Calculated properties

crystal	theory	work of separation [J/m²]	shortest distance across [Å]	interface dipole [eV]
I41/amd ScPO4(110) on C2/c Ta2O5(100)	r2SCAN+rVV10	0.666	2.15	0.276
SrBiO3(010)/orthorhombic SrZrO3(001)	r2SCAN+rVV10	2.33	2.07	0.215